formula  symmetry  case  functional  remark  result
TiO2 anatase  -  monodomain I41/amd phase under +2% (001) epitaxial strain, ideal anatase axes chosen so that a ≤ b, 0 K, lattice vectors fixed  PBEsol  the same calculation in r2SCAN+rVV10 missed its lab check  out-of-plane differential permittivity averaged over fields from −1 to +1 MV/cm 28.2; induced out-of-plane polarisation at a field of 1 MV/cm 2.41 μC cm⁻²; volumetric energy storage density (ESD) at 1 MV/cm applied across the film thickness 1.20 J/cm³
Si2ON2  Cmc21  Zn on Si's site  DD-RSH-CAM  -  r_min(Zn–O), charge state q = +4 1.87 Å; displacement of Zn from the lattice site in charge state +4 2.12 Å; r_min(Zn–O), charge state q = +2 1.78 Å; displacement of Zn from the lattice site in charge state +2 1.34 Å; r_min(Zn–O), charge state q = +1 1.79 Å; displacement of Zn from the lattice site in charge state +1 0.20 Å
asymmetric 48.9° grain boundary (1 -4 0)/(-10 -2 7) (Σ51) in CsCl-type OsAl  -  -  PBEsol  not checked against measurements; a lower structure may exist  grain boundary energy 1.51 J m⁻²
Si  -  Ga–Ga defect pair (GaSi–GaSi), charge -1, spin 1/2, about D3d symmetry, nucleus: Si with 4 Si at 2.36 Å, 6.54 Å from the atom with the most spin, mean of 6 alike  HSE06  the isotropic part lacks core polarization  ²⁹Si isotropic hyperfine coupling constant -0.28 MHz; silicon-29 dipolar hyperfine coupling constant (A∥ − A_iso)/2 -0.35 MHz
O-atom loss on electron ionization of gaseous BOBr (products: BBr⁺ + O + 2 e⁻)  -  -  r2SCAN-D4//ωB97X-D3(BJ)  not checked against measurements  thermodynamic threshold energy at 0 K 17.78 eV
PbTe  Fm-3m  slip by 1/2[110] on (001), between atomic planes 3.27 Å apart  LDA on r2SCAN geometries  not checked against measurements  unstable SFE with out-of-plane relaxation only 367 mJ/m²
clean Si(001)-(2×1) surface  -  reaction PH3(g) → PH2* + H* (dissociative adsorption) at neighbouring atoms of two dimers in one row (bare Ge and bare Ge), cell cross-section 2.36 nm² parallel to the surface  rev-vdW-DF2//r2SCAN+rVV10  r2SCAN+rVV10 missed its lab check on barriers; a higher saddle may lie on the way; the adsorbed state is at another site; the path was followed in a higher electronic state  forward reaction barrier from the adsorbed state 1.06 eV
bare Cu(100) surface  -  ordered monolayer of the phosphonic acid C10H6F17O3P (R-PO(OH)2 → RPO3* + H2, R = 1H,1H,2H,2H-perfluorodecyl)  optB88-vdW on rev-vdW-DF2 geometries  not checked against measurements; a small difference, which magnifies errors  reaction energy per additional molecule as coverage goes from 2.25 to 2.63 nm⁻² (negative if favourable) -3.2 eV; reaction energy per additional molecule as coverage goes from 2.63 to 3.16 nm⁻² (negative if favourable) -2.7 eV
otherwise clean GaAs(111)A-2×2  -  reaction AsH3(g) + CH3* → AsH2* + CH4(g) (exchange with a surface group; the molecule's H atom bonds to the surface group's C atom, and the rest of the molecule stays on the surface) at a surface Ga atom, a neighbouring As bears H, 1.66 nm² cell  HSE06-D3(BJ)//r2SCAN+rVV10  not checked against measurements  adsorption energy before reaction (negative if bound) -0.66 eV; E_rxn (separated products vs. separated reactants) -1.05 eV; pre-desorption reaction energy, from separated reactants to adsorbed products -1.25 eV; product desorption energy 0.21 eV
tausonite (SrTiO3)  -  Ni atom occupying a Sr lattice site (NiSr)  HSE06  -  r_min(Ni–O), charge state q = -1 2.04 Å; displacement of Ni from the lattice site in charge state -1 1.42 Å
YPd2Ga  Pnma  structure relaxed with r2SCAN, axes chosen so that a > b > c  LAK  -  ρ₀λ product along a (constant mean free path approximation) 21.3 ×10⁻¹⁶ Ω m²; ρ₀λ product along b (constant mean free path approximation) 11.3 ×10⁻¹⁶ Ω m²; ρλ along the c axis at constant λ 22.6 ×10⁻¹⁶ Ω m²; resistivity × mean free path (constant MFP, based on direction-averaged conductivity) 16.7 ×10⁻¹⁶ Ω m²
wurtzite GaN co-doped with Zn (8.33% of cation sites) and Zr (8.33% of cation sites)  -  zero pressure, one Ga40Zn4Zr4N48 SQS  r2SCAN  not checked against measurements  a-axis lattice constant 3.231 Å; lattice constant c 5.206 Å
hcp Sr  -  structure optimized with r2SCAN  PBEsol + Boltzmann transport with a constant mean free path  the same calculation in r2SCAN missed its lab check  apparent Hall density at T = 295 K based on the magnitude of the average RH 0.430 ×10²² cm⁻³; Hall mobility at 295 K divided by the mean free path in nm 4.88 cm² V⁻¹ s⁻¹
wurtzite BeO  P63mc  Ru on Be's site  DD-RSH-CAM  a further charge may be stable  lowest thermodynamically stable charge state -4 e
amorphous In-Ga-Zn oxide (In:Ga:Zn = 2:1:2)  -  O atom (neighbours Zn at 1.88 Å (which has 3 O), Zn at 1.94 Å (4 O), In at 2.03 Å (6 O); 3.02 Å from the defect) at an O vacancy (charge 0; the missing O was bonded to 1 In and 3 Zn; nearest metals Zn at 1.5 Å, Zn at 1.6 Å, In at 2.0 Å, Zn at 3.1 Å and Ga at 3.6 Å)  LAK on r2SCAN geometries  such values missed their lab check; a learned potential made the glass  ¹⁷O C_Q 4.12 MHz; asymmetry parameter η of the electric field gradient tensor 0.68
Cs  P63/mmc  -  PBEsol  -  cell parameter a 5.368 Å; lattice parameter c 8.740 Å
an isolated pair of neutral Ga and W atoms  -  lowest electronic state found, classical scattering by the repulsive part of the potential, by centre-of-mass energy  scalar-relativistic Hartree-Fock  not checked against measurements  σMT(E = 100 eV) 4.60 Å²; σMT(E = 300 eV) 2.90 Å²; σMT(E = 1000 eV) 1.64 Å²; σMT(E = 3000 eV) 0.924 Å²
gas-phase dissociative ionization e⁻ + Ru(CO)3(NCMe) → Ru(CO)3 + MeCN⁺ + 2 e⁻  -  NCMe: acetonitrile  ωB97M-V//ωB97X-D3(BJ)  not checked against measurements  thermodynamic threshold energy at 0 K 13.21 eV
reaction RuOF4(g) + 4/3 BH3(g) → Ru(s) + 4/3 BF3(g) + H2(g) + H2O(g)  -  -  rev-vdW-DF2  this method missed its lab check, putting depositions too far uphill  reaction energy (electronic) -10.26 eV; Gibbs free energy of reaction at 200 °C and 1 bar partial pressure of each gas -10.65 eV; Gibbs free energy of reaction at 300 °C and 1 bar partial pressure of each gas -10.76 eV; Gibbs free energy of reaction at 400 °C and 1 bar partial pressure of each gas -10.86 eV
CCHCHCHC + O → CCHCHCC + OH reaction with all species adsorbed on Rh(211)  -  -  harmonic transition-state theory on r2SCAN+rVV10//rev-vdW-DF2  the same calculation in rev-vdW-DF2 missed its lab check on barriers; the slab's lower magnetic state isn't used  base-10 logarithm of the per-site forward rate constant in s⁻¹ at 200 °C and unit coverages -2.3; base-10 logarithm of the per-site forward rate constant in s⁻¹ at 300 °C and unit coverages 0.4; base-10 logarithm of the per-site forward rate constant in s⁻¹ at 400 °C and unit coverages 2.2; log10 of the reverse rate constant in s⁻¹ at 300 °C, per site at unit coverages 1.2
Sn at a Σ = 13 (431)[-111] symmetric tilt GB in body-centred cubic Mo  -  solute replacing Mo at 3.5 Å from the GB plane, coverage of 1 atom per 1.01 nm²  r2SCAN  this method missed its lab check  ΔE_seg (bulk Mo substitutional reference, negative = exothermic segregation) 0.06 eV
cubic diamond (C)  -  diffusion of interstitial Au, path: the lowest for long-range travel, charge -1  PBEsol  the same calculation in r2SCAN missed its lab check  ΔP_min, lowest principal value of the transition-state elastic dipole tensor less the orientational average of the ground-state one (P > 0 for expansion) -35.7 eV; ΔP2 (ΔP1 ≤ ΔP2 ≤ ΔP3), principal values of the saddle-point elastic dipole minus the orientation-averaged ground-state dipole, positive = expansive -15.1 eV; largest eigenvalue of ΔPij = Pij(saddle) − ⟨Pij(ground state)⟩ averaged over orientations (positive for lattice expansion) 60.5 eV
SiBr2CH3(a) → CH3(a) + SiBr2(a) at the Si-terminated TaSi2(10-12) surface  -  -  harmonic transition-state theory on RPBE//rev-vdW-DF2  -  log10 kf(200 °C) in s⁻¹ 4.0; log10 kf(300 °C) in s⁻¹ 5.5; log10 kf(400 °C) in s⁻¹ 6.5; log10 of the reverse rate constant in s⁻¹ at 300 °C, per site at unit coverages 7.3
aqueous H2O2/H3O⁺ oxidation of the Ga-As bond in the GaAs model cluster Ga(OH)2(H2O)-AsH2  -  3 extra explicit H2O, preassociated etchant at 1 mol/L, multistep oxidation  ωB97M-V/SMD//B3LYP-D4  this method missed its lab check; B3LYP-D4 and ωB97M-V disagree, so the saddle may be misplaced; probably too high, as this functional overestimates saddles with a long O-O bond; the metal has fewer neighbors than in many solids, so may react far more easily than its film; the metal may hold too few waters; ωB97M-V's barriers on metals are below measured ones  Gibbs free energy barrier at 25 °C (largest rise from the reactants or any preceding minimum) 121.3 kJ/mol; log10 of the pseudo-first-order Eyring rate constant per bond in s⁻¹ at 25 °C and 1 mol/L preassociated etchant -8.5
single W atom on freestanding 1H-NbS2 monolayer with an S divacancy formed by removing the top and bottom S atoms of one column  -  -  r2SCAN+rVV10 on rev-vdW-DF2 geometries  not checked against measurements; noisy, as this method makes the sheet falsely magnetic  penetration barrier through the sheet from the landing site 2.41 eV
Si dangling bond (Si_3≡Si•) with added O near the HfO2/Si(001) interface  -  0.6 Å beneath the top (001) surface of Si in contact with HfO2, interface 1  HSE06  one site in one model; shallow levels aren't counted; a lower structure may be missing; the passivant also bonds to other atoms  stable defect charge state q from VBM to CBM of Si -1 e
aqueous cleavage of the Ge-Ge bond of GeH3-GeH3 (a cluster model of germanium) by HF  -  3 additional explicit water molecules, 1 M etchant, direct pathway without adduct formation  ωB97M-V/SMD//B3LYP-D4  this method missed its lab check  Gibbs free energy of the reactant complex relative to the separated reactants at 25 °C 27.2 kJ/mol; transition-state free energy relative to infinitely separated reactants at 25 °C (Ge–F bond forms as Ge–Ge bond breaks, with 4 H transfers) 156.2 kJ/mol
the gas-phase ligand exchange Sc(MeCp)3 + AlH3 → ScH(MeCp)2 + AlH2(MeCp)  -  -  collision-limit rate theory on ωB97M-V//ωB97X-D3(BJ)  not checked against measurements; no saddle was found, and the real rate may be far lower; the pair may be trapped as a complex  common logarithm of an upper bound on the second-order rate coefficient in cm³ molecule⁻¹ s⁻¹ at 100 °C in the infinite-pressure limit -9.6; common logarithm of an upper bound on the second-order rate coefficient in cm³ molecule⁻¹ s⁻¹ at 200 °C in the infinite-pressure limit -9.4; common logarithm of an upper bound on the second-order rate coefficient in cm³ molecule⁻¹ s⁻¹ at 300 °C in the infinite-pressure limit -9.3; common logarithm of an upper bound on the second-order rate coefficient in cm³ molecule⁻¹ s⁻¹ at 400 °C in the infinite-pressure limit -9.3
gaseous ZnMe(OMe)  -  name: methoxo(methyl)zinc  r2SCAN-D4//ωB97X-D3(BJ)  not checked against measurements  vertical ionization potential 9.25 eV; AIE 8.92 eV
amorphous indium gallium oxide with an atomic In:Ga ratio of 1:1  -  O vacancy (charge +1; the missing O was bonded to 2 In and 1 Ga; nearest metals Ga at 1.7 Å, In at 1.9 Å, In at 2.7 Å, Ga at 3.1 Å and Ga at 3.2 Å)  HSE06 on r2SCAN geometries  not checked against measurements; a learned potential made the glass; this form is never the stable one in HSE06  RMS field spread σB of the whole In, Ga and H EPR hyperfine pattern about its center of gravity 152.8 mT; rms width of the whole ESR spectrum from In, Ga and H hyperfine coupling with the dominant nucleus omitted 54.3 mT; PR_spin (fraction of cell, ≈180 atoms) 0.039
NH2/NH-terminated β-Si3N4(0001) (6.0 NH2 nm⁻², 6.0 NH nm⁻²)  -  reaction N-AlMe(OiPr)* + NH3 → N-Al(NH2)(OiPr)* + CH4 (co-reactant's ligand exchange; following N-H* + AlMe2(OiPr) → N-AlMe(OiPr)* + CH4; the grafted Al is bonded to one N and two NH2 of the surface), cell cross-section 1.50 nm² parallel to the surface  r2SCAN+rVV10  -  Al-N internuclear distance across the new bond in the optimized product structure 1.85 Å; H-N internuclear distance across the new bond in the optimized product structure 1.02 Å
underdense amorphous InGaZnO4 of density 5.53 g/cm³  -  O atom (bonded to 2 In and 1 Ga; 3.64 Å from the defect) at interstitial H (charge +1; as a hydroxyl; nearest metals In at 2.6 Å, In at 2.6 Å, Zn at 2.8 Å, Ga at 3.0 Å and Ga at 3.0 Å)  r2SCAN  not checked against measurements; a learned potential made the glass; without the cell's charged background, about 0.2 eV higher per unit of positive charge; with the core hole its sign may differ  initial-state O 1s core-level shift (CLS) from the mean O binding energy in the defect-free film 0.13 eV; initial-state oxygen 1s core-electron binding energy minus that of the same atom without the defect -0.02 eV